DFT results

We ran r²SCAN on the A15 Mo3Ge (110) surface (Ge termination above Mo and, on the other side, Mo termination above Mo and Mo) and found that its mean surface energy is 2.62 J/m² and its mean tensile surface stress averaged over directions is 3.3 N/m.
When the FeMoV4 (001) surface [P4/mmm] (Fe termination above V and, on the other side, V termination above V and Mo) is calculated with r²SCAN, the mean surface energy is 2.81 J/m² and the mean tensile surface stress averaged over directions is 1.0 N/m.
We ran r²SCAN on the CoFeB (010) surface [Fmmm] (a half layer of Fe termination above 2 B and, on the other side, a half layer of Fe termination above 2 Co) and found that its mean surface energy is 2.82 J/m² and its mean tensile surface stress averaged over directions is 3.1 N/m.
We ran r²SCAN on the langasite-type TaGa3Ba3Si2O14 (11-20) surface (2 Ba termination above 2 O and, on the other side, Ga termination above 2 O) and found that its mean surface energy is 1.37 J/m² and its mean tensile surface stress averaged over directions is 0.1 N/m.
We ran r²SCAN on the AuPt2IrBa8 (110) surface [Cmmm] (a half layer of Ba termination above Ba and 2 Pt and, on the other side, a half layer of Ba termination above 2 Ba) and found that its mean surface energy is 0.56 J/m² and its mean tensile surface stress averaged over directions is 0.3 N/m.
When the Co12Ca2P7 (0001) surface [P-6] (CaCo6P3 termination above CaCo6P4 and, on the other side, CaCo6P4 termination above CaCo6P3) is calculated with r²SCAN, the mean surface energy is 1.99 J/m² and the mean tensile surface stress averaged over directions is 1.6 N/m.
When the AuTbGe (0001) surface [P63mc] (a half layer of Tb termination above Au and, on the other side, a half layer of Tb termination above Ge) is calculated with r²SCAN, the mean surface energy is 1.43 J/m² and the mean tensile surface stress averaged over directions is 1.1 N/m.
When the (100) surface of Bi6MgNb3O18 [P1] (ending in O over Bi, O and NbO2 and, on the other side, ending in O over Bi) is calculated with r²SCAN, the mean surface energy is 0.82 J/m² and the mean tensile surface stress averaged over directions is -0.3 N/m.